Computed values

[r2SCAN+rVV10] Bi2MgCaCs2 in P-4m2: enthalpy of formation = -0.78 eV atom⁻¹
[r2SCAN+rVV10] Y3CeK4S8 in R-3m: enthalpy of formation = -2.19 eV atom⁻¹
[DFT-r2SCAN] CdNa4Si2Se6 in C2: enthalpy of formation = -1.01 eV atom⁻¹
[DFT-r2SCAN] NbHfSc14 in Amm2: enthalpy of formation = 0.07 eV atom⁻¹